DFT results

With r2SCAN, we obtain for Sc4S5 (space group I4/m) a least plasma energy over polarisations of 3.39 eV, a share of sunlight that a flat surface absorbs of 59 % and a transmittance of daylight through a film 200 nm thick of 20 %.
With r2SCAN+rVV10, we obtain for RaSbO3 (space group Fm-3m) (remark: without LO-TO splitting) a highest zone-center phonon frequency of 594 cm⁻¹.